Calculated properties

Calculations on GaMoO4 [I41md] with r2SCAN+U, with HSE06's ε∞ yield a largest coupling of a longitudinal thickness vibration of 7.9 %, a largest longitudinal piezoelectric voltage coefficient of 41.4 mV m/N, a largest harvesting figure e31,f²/ε of 2.9 GPa and a largest coupling of a shear thickness vibration of 2.2 %.